[PBEsol on HSE06 geometries] amorphous SiO2 with an amorphous Y2O3 overlayer, model's 8 Y atoms bonded to five O in the amorphous Y2O3 in a stack (remark: atoms' shifts narrowly missed their lab check; one small model of the interface): mean initial-state Y 3d core-level shift (CLS), referenced to the average BE inside the a-Y2O3 = 0.08 eV, lowest initial-state shift ΔE_B of the Y 3d level relative to its mean in the interior of the amorphous Y2O3 = -0.63 eV, max. initial-state Y 3d BE shift (vs. mean BE inside the a-Y2O3) = 0.49 eV